DFT results

Calculations on Ni3Cu3Sn2 (Pm) with DFT (PBE) yield a lattice constant a of 4.559 Å, a lattice constant b of 4.346 Å, a lattice constant c of 5.526 Å, a density of 9.164 g/cm³, a mean distance to the nearest neighbour of 2.586 Å and a β of the conventional cell of 90.10 °.